Calculated properties

one Ru atom adsorbed on two Ni monolayers grown pseudomorphically on Cu(100) was studied in transition-state theory on r2SCAN+rVV10 with PBEsol's prefactor (remark: not checked against measurements; the added element's arrangement is assumed; the prefactor is assumed, and may be tenfold off), where its rate per path of exchange with a surface atom (25 °C) equals 0.0054 s⁻¹, its rate per path of exchange with a surface atom (100 °C) equals 5.0 s⁻¹, its rate per path of exchange with a surface atom (250 °C) equals 12000 s⁻¹ and its rate per path of exchange with a surface atom (400 °C) equals 880000 s⁻¹.